Formula, Case, Method, Shortest bond length Mo-Mo [Å], Longest bond length Mo-Mo [Å], Bond length Mo-O (to the adsorbate) [Å]
bare Mo(110), "surface Mo atom (bonded to 10 Mo, and to O of the adsorbate; 0.1 Å above the adsorbate-free surface's top heavy atom; one of 2 alike) beside intact adsorbed acetylacetone (enol), coverage 0.89 per nm²", r2SCAN+rVV10, 2.69, 3.22, 2.22